Simulation summary

crystal & system & method & remark & result \\
\hline
aqueous conversion of [Cu(NH3)(H2O)4]²⁺ (square pyramidal, doublet) to [Cu(NH3)(H2O)5]²⁺ (octahedral, doublet) & balanced with H2O(l) & PBE0-D3(BJ)/SMD//B3LYP-D4 with no outer waters & not checked against measurements & standard Gibbs energy change at 25 °C -1.1 kJ/mol \\
gaseous Ta(OMe) & name: methoxotantalum & r2SCAN-D4//ωB97X-D3(BJ) & not checked against measurements & vertical ionization energy 6.29 eV; vertical electron affinity EA_v 0.42 eV; adiabatic electron affinity (EA_a) 0.54 eV; vertical detachment energy of the anion 0.58 eV \\